- Ga₃BAs₄ in No. 115: PET-MAD-S 1.6+D3(BJ) (machine-learned potential) (remark: without LO-TO splitting) top optical phonon 581 cm⁻¹
- YGe₃ in No. 63, ε_[010] = +1%, uniaxial: r2SCAN meta-GGA (remark: without LO-TO splitting) top optical phonon 252 cm⁻¹
- AuScF₆ in No. 148: r2SCAN meta-GGA (remark: without LO-TO splitting) top optical phonon 568 cm⁻¹
- AuMgCuZn in F-43m: GGA-PBEsol (remark: without LO-TO splitting) top optical phonon 262 cm⁻¹